Simulation summary

With DFT (r2SCAN), we obtain for one excess Ti atom in HfB2 in P6/mmm (kick-out configuration on an B site) a magnetic moment of Ti of 0 μB, a relaxation volume of 29.8 Å³ and a shortest Ti-B distance of 1.99 Å.
With DFT (r2SCAN), we obtain for Ti substituting for Ir at the (110) antiphase boundary in IrAl in Pm-3m (R = 1/2[1-11], after in-plane sliding away from the ideal structure) a magnetic moment of Ti (far from the fault) of 1.47 μB.